When a neutral Be atom interacting with a neutral Rb atom in vacuum (lowest-lying state found, central collision (b = 0), energy in the centre-of-mass frame) is calculated with scalar-relativistic Hartree-Fock (remark: not checked against measurements), the closest-approach distance at 1 eV is 2.626 Å, the closest-approach distance at 3 eV is 2.030 Å, the closest-approach distance at 10 eV is 1.446 Å, the closest-approach distance at 30 eV is 1.116 Å, the closest-approach distance at 100 eV is 0.792 Å and the closest-approach distance at 300 eV is 0.540 Å.
When the reaction I* + H* → HI(g) (recombinative desorption) at two top atoms that surface each other across a trough (Si-I and Ge-H) on otherwise H-saturated Si(110) (lateral cell area of 1.25 nm²) is calculated with rev-vdW-DF2//r2SCAN+rVV10 (remark: not checked against measurements), the reaction energy including product desorption is 2.79 eV.
When polar orthorhombic (Pca21) Hf0.5Zr0.5O2 with Sc on 12.5% of the cation sites and Ta on 12.5% of the cation sites (stress-free, one quasi-random Hf12Zr12Sc4Ta4O64 cell, single domain, axis 1 the long one and 3 along the polarization as counted from fluorite) is calculated with DFT (PBEsol) (remark: not checked against measurements), the stiffness coefficient C44 is 84 GPa, the stiffness coefficient C55 is 85 GPa and the stiffness coefficient C66 is 124 GPa.
We ran LAK on r2SCAN geometries on an O atom (bonded to 4 In at 2.10 to 2.34 Å) in amorphous In-Ga-O with In:Ga = 2:1 (pristine, quenched model 1) (remark: such values missed their lab check; a learned potential made the glass) and found that its oxygen-17 quadrupolar coupling C_Q is -1.89 MHz.
When surface-bound SiH3F on silicon-terminated Mo5Si3(110) is calculated with detailed balance with unit sticking on optB88-vdW//rev-vdW-DF2 (remark: the same calculation in rev-vdW-DF2 missed its lab check on binding energies), the log₁₀ of the desorption rate coefficient in s⁻¹ at 200 °C is 4.8, the log₁₀ of the desorption rate coefficient in s⁻¹ at 300 °C is 6.8 and the log₁₀ of the desorption rate coefficient in s⁻¹ at 400 °C is 8.2.
When the reaction Hf-O-H* + HfCl4 → Hf-O-HfCl3* + HCl (next cycle's ligand exchange; following O-H* + HfCl4 → O-HfCl3* + HCl and then O-HfCl3* + H2O → O-HfCl2(OH)* + HCl and then O-HfCl2(OH)* + H2O → O-HfCl(OH)2* + HCl and then O-HfCl(OH)2* + H2O → O-Hf(OH)3* + HCl; the grafted Hf is bonded to one O and one OH of the surface) on low-cristobalite SiO2(101) with 4.9 single silanol groups per square nanometre (lateral cell area of 1.63 nm²) is calculated with ωB97M-V//r2SCAN+rVV10 (remark: r2SCAN+rVV10 missed its lab check on barriers; a lower path may exist), the E_a from the adsorbed state is 1.39 eV, the E_TS − E(separated reactants) is -0.75 eV, the barrier for the back reaction of the adsorbed products is 0.16 eV and the effective energy barrier including the desorption step (largest climb from any state to any later state) is 1.39 eV.
When intermetallic LuRhIn (space group Pnma) (after r2SCAN structural relaxation, unit cell with b < a < c) is calculated with PBEsol + Boltzmann transport with a constant mean free path (remark: the same calculation in r2SCAN missed its lab check; so anisotropic that a polycrystal's value can lie far from the mean), the n_H(295 K) from the magnitude of the mean Hall coefficient is 2.04 ×10²² cm⁻³ and the ratio of Hall mobility to mean free path (in nm) at 295 K is 1.75 cm²/Vs.
When an O atom (neighbours Ga at 1.84 Å (which has 4 O), Zn at 1.89 Å (4 O), Zn at 1.89 Å (4 O); 2.3 Å from the defect) at an O vacancy holding one H (charge -1; as H on metal; the missing O was bonded to 1 In, 1 Ga and 2 Zn; nearest metals Ga at 1.7 Å, Zn at 2.0 Å, Zn at 2.4 Å, In at 3.1 Å and Ga at 3.2 Å) in InGaZnO4 with an amorphous structure is calculated with HSE06 on r2SCAN geometries (remark: such values missed their lab check; a learned potential made the glass; it may ionize in a larger cell; metals trap two of the electrons, and in HSE06 such forms are almost never as stable as charge +1; the sign means little, as η is near 1), the oxygen-17 quadrupolar coupling C_Q is 3.92 MHz and the electric field gradient asymmetry parameter is 0.99.
We ran a collision-limit estimate on PBE0-D3(BJ) on the gas-phase reaction AlBr3(NH3) → AlBr3 + NH3 (remark: not checked against measurements) and found that its common logarithm of an upper bound on the high-pressure-limit rate constant in s⁻¹ at 200 °C is 0.5, its common logarithm of an upper bound on the high-pressure-limit rate constant in s⁻¹ at 300 °C is 3.4 and its common logarithm of an upper bound on the high-pressure-limit rate constant in s⁻¹ at 400 °C is 5.5.
When an intermediate of the gas-phase addition Ta((CH3)3CN)(N(CH3)2)3 + BH3 → TaH(BH2NC(CH3)3)(N(CH3)2)3 (singlet, both breaking and forming bonds present) is calculated with ωB97X-D3(BJ), the length of the B–H bond that is cleaved in the reaction is 1.27 Å, the Mayer bond order (MBO) of the B–H bond cleaved during the reaction is 0.67, the Ta–H separation for the bond created by the reaction is 2.10 Å, the MBO(Ta–H) for the bond formed during the reaction is 0.28, the B–N separation for the bond created by the reaction is 1.56 Å and the MBO(B–N) for the bond formed during the reaction is 0.66.
We ran hybrid DFT (HSE06) on a scandium–vacancy defect pair (Sc_Ga–Va_Ga) in wurtzite gallium nitride (M_tot = 2 μ_B at q = +1, M_tot = 3 μ_B at q = 0) (remark: may be a broken-symmetry spin state; the spin is unsure; the pair isn't bound at some charges; such values missed their lab check) and found that its emission bandwidth at 0 K for electron capture by a center of charge +1 is 0.32 eV.
We ran RPBE//rev-vdW-DF2 on WF2 adsorbed on W(110) (remark: the same calculation in rev-vdW-DF2 missed its lab check) and found that its formation energy referenced to solid W and gas-phase HF and H2 is -1.44 eV.
We ran optB88-vdW//rev-vdW-DF2 on Cu(acac)2 adsorbed on Al-terminated θ-CuAl2(001) precovered with 2.7 CH3CH(CH2)CH3 per nm² (1.83 nm² cell, acac: acetylacetonate) (remark: the same calculation in rev-vdW-DF2 missed its lab check on clean surfaces; the surface itself rearranges; it may split as it lands; the search may have missed a lower arrangement of the layer) and found that its surface binding energy of the adsorbate, E_b (negative if bound) is -4.44 eV.
When the reaction MoCl5(g) + 9 SiH3Cl(g) → MoSi2(s) + 7 SiCl2(g) + 27/2 H2(g) is calculated with CCSD(T) with measured sublimation enthalpies and rev-vdW-DF2's formation energy of the solid, the ΔH_r at 298 K is 3.56 eV.
When SiCl3CH3(ads) → SiCl2CH3(ads) + Cl(ads) on the Mo(110) surface is calculated with rev-vdW-DF2 (remark: not checked against measurements), the surface reaction energy ΔE, each adsorbate in its own cell is -2.55 eV.
When gaseous Cu(acac)(PH3) (name: (acetylacetonato)(phosphine)copper) is calculated with ωB97M-V without VV10//ωB97X-D3(BJ) (remark: not checked against measurements), the isotropic static electronic polarizability is 18.4 Å3.
When HfI4 adsorbed on amorphous Si3N4 (NH2: 4.3 nm⁻², NH: 4.3 nm⁻²) (molecular adsorbate, areal density 0.86 nm⁻²) is calculated with HSE06-D3//r2SCAN+rVV10 (remark: not checked against measurements; one small patch, and a learned potential made the glass; the surface is metastable, as it has a lower form; at best metastable, as a reacted form is lower in r2SCAN+rVV10), the adsorption energy, negative when adsorption is favourable is -2.58 eV.
When a substrate-free Hf0.5Zr0.5O2 film with a thickness of 6 cation layers, cut parallel to the (010) plane of the polar Pca21 crystal (polarization along c, alternating Hf/Zr cation planes, biaxially strained by -3%, bare surfaces) is calculated with r2SCAN+rVV10 (remark: not checked against measurements), the avg. bond length of surface O (CN = 2) is 2.02 Å, the average net atomic charge (Bader) of surface oxygen with 2 cation neighbors is -1.27 e, the avg. bond length of surface O (CN = 3) is 2.08 Å, the average net atomic charge (Bader) of surface oxygen with 3 cation neighbors is -1.31 e, the avg. bond length of surface O (CN = 4) is 2.19 Å and the average net atomic charge (Bader) of surface oxygen with 4 cation neighbors is -1.34 e.
We ran harmonic transition-state theory on rev-vdW-DF2 on *CHNH → *HCN + *H on NbSi2(10-12) (Si-terminated) (remark: this method missed its lab check on barriers; the surface itself rearranges) and found that its log10(k_f/s⁻¹) at 200 °C is 5.0, its log10(k_f/s⁻¹) at 300 °C is 6.4, its log10(k_f/s⁻¹) at 400 °C is 7.5 and its log10(k_rev/s⁻¹) at 300 °C, per site at unit coverages is 2.8.
We ran RPBE//rev-vdW-DF2 on *H2O → *OH + *H on RuAl(100) (Al-terminated) and found that its E_TS − E_IS, with the adsorbed reactant as initial state is 0.46 eV and its TS energy vs. gas-phase reactant is 0.17 eV.
We ran hybrid DFT (HSE06) on an arsenic–magnesium defect pair (As_C–Mg_C) in cubic diamond (carbon) (most stable geometry for each charge state) and found that its relaxation volume in charge state +1 with the Fermi level at the valence band maximum is 17.0 Å3, its relaxation volume ΔV_rel of the +1 charge state, Fermi energy at the conduction band edge is 17.8 Å3, its rate of change of the formation energy with equibiaxial tensile strain in (001), charge +1, Fermi level at the top of the valence band is -878 meV/%, its rate of change of the formation energy with uniaxial-stress tensile strain along [110], q = +1, Fermi energy at the valence band edge, lowest value over orientations is -605 meV/% and its maximum strain derivative of the defect formation energy over orientations, uniaxial tension along [110], charge state +1, Fermi level at the VBM is -264 meV/%.
When the gas-phase reaction SeH(NEtMe) → SeH + NEtMe is calculated with ωB97M-V//PBE0-D3(BJ) (remark: not checked against measurements), the DH_298 (bond dissociation enthalpy) is 195.5 kJ/mol, the Gibbs free energy change of the reaction at 298 K and 1 bar is 146 kJ/mol, the Gibbs free energy change of the reaction at 500 K and 1 bar is 114 kJ/mol and the Gibbs free energy change of the reaction at 700 K and 1 bar is 82 kJ/mol.
When the gas-phase reaction e + MoBr(CO)4 → Mo(CO)4 + Br⁺ + 2e is calculated with PBE0-D3(BJ)//ωB97X-D3(BJ) (remark: not checked against measurements), the thermochemical reaction threshold ΔE(0 K) is 14.29 eV.
When the (22-45) twin boundary of WC-structured MoP is calculated with DFT (r2SCAN) (remark: not checked against measurements), the W_sep (to plain, relaxed crystal faces) is 2.83 J m⁻² and the ideal brittle fracture energy of the perfect lattice on the GB planes is 4.73 J m⁻².